| formula | theory | DOS near EF (about ±0.4 eV) [states/eV per atom] |
|---|---|---|
| B19 NbPt | r²SCAN | 0.790 |